Q: What does r2SCAN+rVV10 give for monoclinic U2CeK2Se6 [C2/m]?
A: The energy above hull (E_hull) is 23 meV atom⁻¹, the crystal binding energy relative to isolated atoms is 4.87 eV/atom, the crystal density is 5.38 g/cm3 and the energy of formation including the spin-orbit interaction is -1.733 eV/atom.

Q: What does r2SCAN give for Mg14HfAl [Amm2]?
A: The Hf-site Vzz is 4.65 ×10²¹ V/m², the Hf quadrupolar asymmetry parameter ηQ is 0.50, the magnitude of e²qQ/h at the Hf site is 379 MHz, the highest pure quadrupole resonance frequency of hafnium is 79.1 MHz, the Al-site Vzz is -2.87 ×10²¹ V/m² and the Al quadrupolar asymmetry parameter ηQ is 0.06.

Task: estimate the r2SCAN result for orthorhombic Au5Pt5Sr2 [Pmmm].
Answer: strontium 4d density of states at the Fermi energy per eV per strontium atom 0.091, platinum 5d density of states at the Fermi energy per eV per platinum atom 0.57 and gold 5d density of states at the Fermi energy per eV per gold atom 0.12

Q: What does r2SCAN give for orthorhombic Ni2FeB [Pnma]?
A: The D(EF) is 0.53 per eV per atom.

Task: estimate the r2SCAN result for orthorhombic Rh2Y3Ge7 [Cmmm].
Answer: germanium 4p occupation number per atom 2.7 and centroid of the occupied Ge 4p PDOS (EF = 0) -3.41 eV

Q: What does r2SCAN give for Mg3IrO6 [R-3]?
A: The electron effective mass is 2.40 m₀.

Task: estimate the r2SCAN result for monoclinic RhLa2Si [P2_1/m].
Answer: silicon 3p occupation number per atom 2.9 and centroid of the occupied Si 3p PDOS (EF = 0) -2.38 eV

Task: estimate the r2SCAN result for tetragonal AgCs3F5 [P4/mbm].
Answer: Ag-site Vzz 5.27 ×10²¹ V/m² and Ag quadrupolar asymmetry parameter ηQ 0.46